Computed values

crystal, space group, case, functional, result
Ti10Sn7, P-31m, "(10-10) surface, 14.1 Å film", HSE06, work function Φ 4.5 eV
ordered In0.4Ga0.2Al0.4As(100) slab, #5, 18.5-Å-thick slab, SevenNet-0 (machine-learned potential), surface formation energy 0.7 J m-2